First-principles data

Within r²SCAN, a CoPTe(100) slab in Pca2₁ (5.8 Å film) is found to have a surface formation energy of 0.78 J/m^2.
Within N12, the (001) face of Mg₂PdSn₂ intermetallic in I4₁/amd (19.6 Å film) is found to have a surface formation energy of 0.80 J/m^2.
The (110) surface of Pd4Cu5 in I4/mmm (11.3 Å film) was studied in r²SCAN+D3(BJ), where its surface formation energy equals 2.22 J/m^2.
The (100) face of YHfNi intermetallic in P4/nmm (13.3 Å film) was studied in HSE06 (remark: doubtful: it includes the strain energy of another functional's geometry), where its surface formation energy equals 1.61 J/m^2.
Within LDA, the (100) face of Ti₂WB₂ (titanium tungsten boride) in P4/mbm (12.0 Å film) (remark: doubtful: it includes the strain energy of another functional's geometry) is found to have a surface formation energy of 3.79 J/m^2.
The (101) surface of Hf2Ti4In2C in I4/mmm (14.7 Å film) was studied in PET-OMAD-S (machine-learned potential), where its surface formation energy equals 1.59 J/m^2.
The (112̄0) face of Y₂PdAs₂ (yttrium palladium arsenide) in P6₃mc (8.5 Å film) was studied in rMS-RPBEl (remark: doubtful: it includes the strain energy of another functional's geometry), where its surface formation energy equals 1.15 J/m^2.
The (112̄0) face of Fe₃Co₂Ni intermetallic in P3m1 (3.7 Å film) was studied in PBEsol (remark: not the ground state), where its surface formation energy equals 2.76 J/m^2.
Within PBEsol, the (112̄0) face of PdNiF₆ (palladium nickel fluoride) in R3̄ (4.9 Å film) is found to have a surface formation energy of 0.66 J/m^2.
Within SevenNet-0 (machine-learned potential), the (0001) face of CaMg₃Cu₃ intermetallic in P6₃/m (8.4 Å film) is found to have a surface formation energy of 0.57 J/m^2.
The (101̄1) face of CoCu intermetallic in R3̄m (6.4 Å film) was studied in PBEsol, where its surface formation energy equals 2.34 J/m^2.
The (001) face of Y₆CoCu₅ intermetallic in Immm (14.4 Å film) was studied in PBEsol, where its surface formation energy equals 1.14 J/m^2.
Within LDA, an ordered PbSnSe₀.₅Te₁.₅(101̄0) slab in R3̄m (6.4 Å film) (remark: doubtful: it includes the strain energy of another functional's geometry) is found to have a surface formation energy of 0.48 J/m^2.
Within BEEF-vdW, the (010) surface of K2CuNbSe4 in Fddd (16.7 Å film) (remark: doubtful: it includes the strain energy of another functional's geometry) is found to have a surface formation energy of 0.29 J/m^2.
an ordered Ga₀.₅Al₀.₅As(112̄0) slab in P3̄m1 (11.2 Å film) was studied in PBEsol, where its surface formation energy equals 0.55 J/m^2.
Within r²SCAN, the (111) face of Pd₃Cu intermetallic in Pm3̄m (11.0 Å film) is found to have a surface formation energy of 1.53 J/m^2.